Hf$_2$IrNi$_5$ (#55); r2SCAN; mean Bader basin volume (Hf): 11.8 Å³; mean Bader basin volume (Ni): 12.6 Å³; mean Bader basin volume (Ir): 18.5 Å³